Simulation summary

compound & symmetry & theory & E_surf [J/m^2] \\
\hline
hexagonal AlBr3Cl4Tl4(0001) surface & P63 & r2SCAN+rVV10 & 0.20 \\